DFT results

At the DFT-PBEsol level, scandium copper tin sulfide (ScCuSnS₃) (space group P2₁/m) (remark: doubtful) shows a direction-averaged optical dielectric constant of 12.79 and a direction-averaged n(0) of 3.576.

According to r2SCAN+D3(BJ)-ATM, spinel cadmium indium oxide (-2% (110) biaxial strain) has a direction-averaged optical dielectric constant of 4.336 and a direction-averaged n(0) of 2.082.

At the DFT-PBEsol level, BaHCl2 (space group P2/m) shows a direction-averaged optical dielectric constant of 3.149 and a direction-averaged n(0) of 1.774.

According to DFT (LDA), Ca2AlTaO6 (space group Fm-3m) has a direction-averaged optical dielectric constant of 4.439, a direction-averaged n(0) of 2.107 and a birefringence Δn (ne − no) of 0.000.

At the DFT-PBEsol level, barium calcium tin fluoride (BaCaSnF₈) (space group Cm) shows a direction-averaged optical dielectric constant of 2.295 and a direction-averaged n(0) of 1.515.

At the AM05 level, magnesium zinc selenide (MgZn₃Se₄) (space group P4̄m2) shows a direction-averaged optical dielectric constant of 6.477, a direction-averaged n(0) of 2.545 and a birefringence Δn (ne − no) of -0.036.

At the DFT-PBEsol level, Zn₄MgSe₃Te₂ (space group R3m) (remark: doubtful) shows a direction-averaged optical dielectric constant of 7.548, an average lattice thermal conductivity at 300 K of 8.283 W/m·K, a κL perpendicular to c at 300 K of 9.589 W/m·K, a c-axis phonon thermal conductivity κph at T = 300 K of 5.671 W/m·K, an orientation-averaged phonon thermal conductivity at 300 K for isotopically pure material of 8.586 W/m·K and a direction-averaged n(0) of 2.747.

According to DFT-r2SCAN, Na₂KH₃F₆ (space group C2/m) has a direction-averaged optical dielectric constant of 1.702 and a direction-averaged n(0) of 1.305.

According to DFT-PBEsol, magnesium indium telluride (space group P4̄2m) (remark: doubtful) has a direction-averaged optical dielectric constant of 9.641 and a direction-averaged n(0) of 3.105.

According to EV93, M'-yttrium orthotantalate (space group P2/c) has a direction-averaged optical dielectric constant of 4.451 and a direction-averaged n(0) of 2.110.

According to DFT (LDA), barium indium oxide (BaIn₂O₄) (space group Fd3̄m) has a direction-averaged optical dielectric constant of 4.413, a direction-averaged n(0) of 2.101 and a birefringence Δn (ne − no) of 0.000.

According to DFT-r2SCAN, Hf₃Ge₃N₈ (space group R3̄m) has a direction-averaged optical dielectric constant of 7.681 and a direction-averaged n(0) of 2.772.

At the DFT-PBEsol level, ZnMgGe₂P₄ (space group I4̄) (remark: doubtful) shows a direction-averaged optical dielectric constant of 11.16 and a direction-averaged n(0) of 3.341.

At the DFT-PBEsol level, CsRbLi2Br2Cl2 (space group Amm2) shows a direction-averaged optical dielectric constant of 2.713 and a direction-averaged n(0) of 1.647.

According to r2SCAN+D3(BJ), MgCdZn2S4 (space group I-42m) (+1.5% uniaxial strain along [110], other dimensions held) has a direction-averaged optical dielectric constant of 4.973 and a direction-averaged n(0) of 2.230.

At the DFT-PBEsol level, wurtz-stannite CdAg₂SiS₄ (-2.4% (010) biaxial strain) (remark: doubtful) shows a direction-averaged optical dielectric constant of 6.867 and a direction-averaged n(0) of 2.620.